Calculated properties

The (1 1 0) face of cubic Cu₂₄Al₅ (I-43m) was studied in r²SCAN, where its surface formation energy equals 1.62 J/m².

Within the study of adsorption in BEEF-vdW (on RPBE's structures), the (1 0 1) face of monoclinic Cu₆ZnGa₃ (P2₁/m) is found to have a Bayesian error estimate σ for the adsorption energy of sulfur (BEEF-vdW) of 0.18 eV.

rhombohedral Sb₁₄Te₁₃S₈ (R-3) was studied in HSE06 with spin-orbit coupling, where its calculated E_g equals 0.19 eV.

Within r2SCAN+rVV10, the (0 1 0) face of orthorhombic Sm₂InTe (Cmcm) is found to have an electron work function of 3.48 eV.